When a Zn atom (bonded to 4 O at 1.92 to 2.00 Å) (the lower in coupling of 2 such) in amorphous mixed oxide of indium, gallium and zinc in the atomic proportions 1:3:6 (melt-quench model no. 6, without defects) is calculated with DFT-r2SCAN (remark: such values missed their lab check; a learned potential made the glass), the ⁶⁷Zn quadrupole coupling C_Q (eQV_zz/h) is -15.9 MHz and the quadrupolar asymmetry parameter ηQ is 0.53. We ran DFT-r2SCAN on a Zn atom (bonded to 4 O at 1.89 to 2.22 Å) in non-crystalline Ga-Zn oxide of metal composition Ga:Zn = 1:1 (melt-quench model no. 7, without defects) (remark: such values missed their lab check; a learned potential made the glass) and found that its ⁶⁷Zn quadrupole coupling C_Q (eQV_zz/h) is 45.8 MHz and its quadrupolar asymmetry parameter ηQ is 0.67.